Simulation summary

crystal & functional & remark & optical constant n at 633 nm \\
\hline
amorphous Sn73Si27 oxide & r2SCAN with HSE06's shift & a learned potential made the glass & 1.884 \\